At the r2SCAN+rVV10 level, rhombohedral ScLa<sub>3</sub>K<sub>4</sub>Te<sub>8</sub> (R-3m) shows a mean Bader effective charge Q<sub>B</sub> of K of 0.79 e, a mean Bader effective charge Q<sub>B</sub> of La of 1.75 e, a mean Bader effective charge Q<sub>B</sub> of Sc of 1.75 e and a mean Bader effective charge Q<sub>B</sub> of Te of -1.27 e.